{"formula": "cubic La4Pd12Zn", "sg": "Im-3m", "xc": "r2SCAN", "Zn 3d PDOS per atom integrated over occupied states": 10, "centre of gravity of the occupied Zn 3d states with respect to the Fermi energy [eV]": -7.29}
{"formula": "hexagonal Cs2NaSb", "sg": "P6_3/mmc", "xc": "r2SCAN+rVV10", "size of the Na NMR quadrupolar coupling CQ [MHz]": 4.35, "maximum sodium nuclear quadrupole resonance (NQR) frequency [MHz]": 2.18, "zz component of the Sb electric-field-gradient tensor in its principal axis system [×10²¹ V/m²]": -3.32, "ηQ(Sb)": 0.00, "size of the Sb NMR quadrupolar coupling CQ [MHz]": 43.6, "maximum antimony nuclear quadrupole resonance (NQR) frequency [MHz]": 13.1}